DFT results

As at the B position in zinc-blende BP in F-43m, #216 (1×10²⁰ cm⁻³ of defects in the +2 charge state, neglecting phonon-carrier scattering) was studied in PBEsol (partly with r²SCAN force constants) + T-matrix and Boltzmann transport (remark: the same calculation in r2SCAN missed its lab check on dopants that give free carriers; from a small supercell, whose images affect the defect strongly), where its mean phonon-defect scattering rate (1.5 THz) equals 0.20 ns⁻¹, its mean phonon-defect scattering rate (2 THz) equals 0.74 ns⁻¹, its mean phonon-defect scattering rate (3 THz) equals 6.5 ns⁻¹, its mean phonon-defect scattering rate (4 THz) equals 72 ns⁻¹, its mean phonon-defect scattering rate (6 THz) equals 100 ns⁻¹ and its mean phonon-defect scattering rate (8 THz) equals 93 ns⁻¹.
Sc-doped wurtzite GaN with Sc on 37.5% of cation sites (fully relaxed, single Ga$_{30}$Sc$_{18}$N$_{48}$ SQS, single domain) was studied in DFT (PBEsol) (remark: not checked against measurements), where its elastic constant C11 equals 267 GPa, its elastic constant C12 equals 136 GPa, its elastic constant C13 equals 123 GPa, its elastic constant C33 equals 206 GPa and its elastic constant C44 equals 71 GPa.
Within rev-vdW-DF2, the elementary step BH$_{3}$* + F* → BH$_{2}$* + HF* on W(110) (remark: not checked against measurements) is found to have a reaction energy (each species adsorbed separately) of 1.39 eV.
The reaction H(g) + Br* → HBr(g) (abstraction by a radical) at a surface Si atom on Br-terminated Si(111) (1.15 nm² surface cell) was studied in HSE06-D3(BJ)//r²SCAN+rVV10 (remark: r2SCAN+rVV10 missed its lab check on barriers), where its overall barrier (largest rise from any state to a later one, desorption included) equals 0.37 eV.
GaAs in F-43m (in tension along [100], other stresses relaxed) was studied in HSE06 on r²SCAN geometries (remark: on a coarse k-mesh that may miss the band edges), where its band gap (at r2SCAN's highest stress) equals 0.00 eV.
Within r2SCAN meta-GGA, Ti substituting for Co at the coincidence interface of Si-terminated CoSi2(111) with Ta-terminated WC-type TaN(0001) (solute on the most open Co site, one per 0.86 nm², 7:12 cell match, 10.9° rotation, TaN strain -2.2% and -2.2%) (remark: not checked against measurements; an idealized interface, with no sites tried inside the TaN) is found to have a segregation energy from a substitutional site in bulk CoSi2 (negative if bound) of -0.67 eV.
Within HSE06 hybrid DFT, a Si dangling bond (backed by three Si, a model of the Pb1 centre) near the interface of (001) silicon with a Si$_{4}$O$_{5}$N$_{2}$ overlayer (at a depth of 1.1 Å in the Si from interface 2) (remark: one site in one model; this method missed its lab check) is found to have an isotropic Si-29 hyperfine coupling of the atom with the most spin (charge state 0) of -356.7 MHz.
Gd–Ga co-doped polar o-phase Hf$_{0.5}$Zr$_{0.5}$O$_{2}$ (Pca2_1) with Gd on 6.25% and Ga on 6.25% of cation sites, compensated by vacancies on 3.12% of O sites (stress-free, single Hf$_{14}$Zr$_{14}$Gd$_{2}$Ga$_{2}$O$_{62}$ special quasirandom structure, lowest-barrier path found without constraints for polarization reversal in 32 formula units) was studied in HSE06 on r²SCAN+rVV10 geometries (remark: 4f levels left out), where its calculated band gap (at the transition state) equals 5.00 eV.
the MoOF$_{4}$···NH$_{3}$ reactant complex on the gas-phase addition pathway to Mo(NH$_{2}$)(OH)F$_{4}$ (spin-zero state) was studied in ωB97X-D3(BJ), where its H-N distance (bond that the reaction breaks) equals 1.02 Å, its H-N Mayer bond order (bond that the reaction breaks) equals 0.96, its Mo-N distance (bond that the reaction forms) equals 2.26 Å, its Mo-N Mayer bond order (bond that the reaction forms) equals 0.55, its H-O distance (bond that the reaction forms) equals 2.85 Å and its H-O Mayer bond order (bond that the reaction forms) equals 0.00.
H out-diffusion at the Ru(0001) surface (H at 1.7 at./nm², from its strongest binding site 2.15 to 4.3 Å under the surface to its strongest up to 2.15 Å under it, uncorrected for tunneling) was studied in rev-vdW-DF2 + harmonic transition-state theory, where its log10 of the rate constant in s⁻¹ (200 °C) equals 5.4, its log10 of the rate constant in s⁻¹ (300 °C) equals 6.8 and its log10 of the rate constant in s⁻¹ (400 °C) equals 7.7.
Within RPBE//rev-vdW-DF2, the surface reaction CH$_{3}$N_ads → CH$_{2}$N_ads + H_ads on single-crystal Mo(110) is found to have an activation barrier from the adsorbed reactant of 0.58 eV.
a single interstitial Ru atom in a-Ni$_{50}$Zr$_{50}$ (largest interstitial voids as initial sites, relaxed, arithmetic mean over sites) was studied in PBEsol on r²SCAN geometries (remark: not checked against measurements; a learned potential made the glass; other atoms move most in some hops; some hops don't start from their lowest state), where its solution energy at the easiest hop's saddle (against bulk Ru) equals 0.60 eV.
the Σ7 (21-30)[0001] symmetric tilt grain boundary in hcp Re was studied in r2SCAN meta-GGA (remark: this method missed its lab check), where its grain boundary energy equals 1.596 J/m² and its excess volume per area equals 0.17 Å.
Within RPBE//rev-vdW-DF2, splitting of RhCl(PF3)2* into RhCl(PF3)* and PF3* on the (111) face of rhodium with preadsorbed silicon at 10.2 × 10¹⁴ cm⁻² (1.57 nm² surface supercell) (remark: an adsorbed state may be short-lived; it may split as it lands; the surface itself rearranges; only an estimate, as no saddle converged) is found to have an activation barrier from the adsorbed reactant of 0.74 eV.
Within transition-state theory on ωB97M-V//r²SCAN+rVV10, the reaction O-H* + Ru(EtCp)2 → O-Ru(EtCp)* + EtCpH (Ru(EtCp)2 = bis(ethylcyclopentadienyl)ruthenium) at a full inhibitor layer of 1,2,4-triazole (bound by triazole + OH* → C2H2N3* + H2O; 3.4 per nm²), less one molecule per cell, on amorphous SiO2 with 4.1 OH per nm² (1.45 nm² cell, gas at 10 Pa) (remark: not checked against measurements; one patch of a glass that a learned potential made; the slab has a lower form; with estimated vibrations) is found to have a Arrhenius activation energy of the reaction from the adsorbed state (250 °C) of 2.40 eV, a log10 of the rate constant of the reaction from the adsorbed state in s⁻¹ (250 °C) of -12.1, a log10 of the reverse rate constant in s⁻¹ (250 °C) of 4.1, a Arrhenius activation energy of desorption of the gaseous product (250 °C) of 1.15 eV, a log10 of the rate constant of desorption of the gaseous product in s⁻¹ (250 °C) of 6.7 and a log10 of the reaction probability per collision (250 °C) of -22.0.
the metathesis reaction GaF$_{3}$ + SiH$_{2}$Cl$_{2}$ → GaClF$_{2}$ + SiH$_{2}$ClF in the gas phase was studied in CCSD(T)//ωB97X-D3(BJ) (remark: not checked against measurements), where its reaction enthalpy at 298 K equals -81.2 kJ/mol.
An interstitial Ti atom in m-HfO$_{2}$ (charge +3, spin 1/2, about C1 symmetry, nucleus: Ti with 6 O at 1.89 to 2.67 Å and 2 Hf at 2.57 to 2.69 Å, part of the defect and with the most spin) was studied in r²SCAN on HSE06 geometries, where its net spin on the atom (in its Voronoi cell) equals 0.701 electrons.
Within r2SCAN meta-GGA, a freestanding [2-1-10]-oriented nanowire, 1.21 nm in diameter, of hexagonal Mo1 P1 in P-6m2, #187 (26 atoms/cell, cell formula Mo$_{13}$P$_{13}$) (remark: magnetic here, unlike the bulk, perhaps spuriously; functionals differ widely on its moments) is found to have a largest atomic magnetic moment of 0.83 μB, a lowest atomic magnetic moment (negative if opposed to the largest) of -0.79 μB and a net sum of the atomic magnetic moments (per 26-atom cell) of 3.11 μB.
Within r²SCAN+rVV10//rev-vdW-DF2, scission of chemisorbed TiBr into adsorbed Ti and Br on C54-TiSi$_{2}$(111) terminated by Si (remark: this method puts whole depositions too far uphill) is found to have a reaction energy (each species adsorbed separately) of 1.01 eV.
Within LAK on r²SCAN geometries, a Zn atom (bonded to 4 O; 2.83 Å from the defect) at interstitial H (charge -1; as H on metal; nearest metals Zn at 1.6 Å, In at 2.1 Å, Ga at 2.7 Å, Zn at 2.8 Å and In at 3.2 Å) in amorphous multicomponent oxide with In, Ga and Zn cations in a mole ratio of 2:1:1 (remark: such values missed their lab check; a learned potential made the glass; usually not the lowest form at this charge; the sign means little, as η is near 1) is found to have a quadrupole coupling C_Q of ⁶⁷Zn of -10.7 MHz.
Within LAK on r²SCAN geometries, an O atom (bonded to 3 In; 3.27 Å from the defect) at an O vacancy (charge 0; the missing O was bonded to 3 In; nearest metals In at 1.5 Å, In at 1.8 Å, In at 3.0 Å, In at 3.6 Å and In at 3.7 Å) in amorphous In$_{2}$O$_{3}$ (a-In$_{2}$O$_{3}$) (remark: such values missed their lab check; a learned potential made the glass) is found to have a quadrupole coupling C_Q of ¹⁷O of 4.45 MHz.
Within a collision-limit estimate on ωB97M-V//PBE0-D3(BJ), the gas-phase reaction GaHMe2 → GaHMe + Me (remark: not checked against measurements) is found to have a log10 of an upper bound on the high-pressure rate constant in s⁻¹ (200 °C) of -16.8, a log10 of an upper bound on the high-pressure rate constant in s⁻¹ (300 °C) of -10.6 and a log10 of an upper bound on the high-pressure rate constant in s⁻¹ (400 °C) of -6.3.
Within r²SCAN+rVV10, wurtzite GaN with 12.5% Mg on the cation sublattice compensated by V_N on 4.17% of N sites (fully relaxed, single Ga$_{42}$Mg$_{6}$N$_{46}$ SQS) is found to have an effective coordination number of Ga of 3.9, a mean bond length of Ga of 1.943 Å, an effective coordination number of Mg of 3.2, a mean bond length of Mg of 1.995 Å, an effective coordination number of N of 4.0 and a mean bond length of N of 1.948 Å.
a 2-atom Rh cluster on TiN(111), with a full layer of O in the places of the next N (lowest flat-lying form) was studied in r²SCAN+rVV10 (remark: an idealized termination), where its shortest Rh-Rh distance within the cluster equals 2.56 Å, its shortest distance to a surface O atom equals 2.07 Å, its net Bader charge on the cluster equals 0.93 e, its net Hirshfeld spin moment on the cluster equals 2.8 μB and its adhesion energy against the free cluster frozen in this shape (positive if bound) equals 2.96 eV.
the transition state for diffusion of H into the ferromagnetic Co(0001) surface (hydrogen coverage 2.1 nm⁻², connecting the most favorable sites on the surface and at most 2.15 Å beneath it) was studied in rev-vdW-DF2, where its vibrational frequency of H in the fixed host (lower of two modes across the path) equals 1614 cm⁻¹ and its vibrational frequency of H in the fixed host (higher of two modes across the path) equals 1620 cm⁻¹.
Within HSE06-D3(BJ)//r²SCAN+rVV10, dichlorobis(cyclopentadienyl)hafnium adsorbed on amorphous Al$_{2}$O$_{3}$ with 7.2 OH/nm² (1.11 nm² supercell) (remark: not checked against measurements; one patch of a glass that a learned potential made; the slab has a lower form) is found to have a molecular adsorption energy (negative if bound) of -1.52 eV.
Within RPBE//rev-vdW-DF2, AlF adsorbed on Al/Co-terminated CoAl(110) (surface cell area 0.91 nm²) (remark: not checked against measurements) is found to have a mean adsorption energy per adsorbate (negative if bound) (13.2 per nm²) of -1.90 eV.
one N atom replacing one O atom in amorphous In-Ga-Zn oxide (In:Ga:Zn atomic ratio 1:3:2) (O site, d(O–Ga) = 1.86, 1.87, 2.19 Å and d(O–In) = 2.30 Å in the defect-free cell) was studied in r2SCAN meta-GGA (remark: a learned potential made the glass; not checked against measurements, and a related check on crystals missed; a single hole may be bound too weakly; one site in one model; includes a lasting rearrangement of the glass), where its effective correlation energy U equals -0.39 eV.
Within r2SCAN meta-GGA, cubic Au1 Li2 Sb1 in F-43m, #216 (r2SCAN-optimized geometry) (remark: the lattice has imaginary phonons at 295 K in one or more functionals) is found to have a mean Fermi velocity of 5.75 ×10⁵ m/s.
CsCl-type LaAg in Pm-3m, #221 (r2SCAN-optimized geometry) was studied in PBEsol + Boltzmann transport with a constant mean free path (remark: the same calculation in r2SCAN missed its lab check; the lattice has imaginary phonons at 295 K in one or more functionals), where its ordinary weak-field Hall coefficient at 295 K (negative if electron-like) equals 0.459 ×10⁻¹⁰ m³/C.
Within r²SCAN+rVV10, tetragonal P42/nmc ZrO$_{2}$ with Ti substituting 12.5% of the cations (Zr$_{28}$Ti$_{4}$O$_{64}$ SQS supercell, one configuration, matched to the polar phase's (111) plane at -2% biaxial strain, own lowest-energy orientation) (remark: the tetragonal cell is distorted, and is tetragonal only on average) is found to have a volume per cation site of 33.21 Å³ and a mean in-plane stress (positive if tensile) of -2.5 GPa.
Si on Hf's site next to interstitial H in HfZrO4 in Pc (polar orthorhombic phase, Hf and Zr in alternate (001) planes, charge -1, C1 symmetry, local vibrational mode: the 3rd highest of 6, a bend or wag of H across its bond to Si) was studied in r2SCAN meta-GGA, where its share of the mode's kinetic energy (on the defect's H) equals 0.52, its share of the mode's kinetic energy (on an O 1.64 Å from the defect's Si) equals 0.35, its share of the mode's kinetic energy (on the defect's Si) equals 0.08 and its share of the mode's kinetic energy (on an O 1.66 Å from the defect's Si) equals 0.02.